Computed values

DFT-PBE gives Al2AsP (P-4m2) (remark: doubtful: it includes the strain energy of another functional's geometry) an enthalpy of mixing ΔH_mix from the F4̄3m end members AlAs and AlP of 7.458 meV/atom.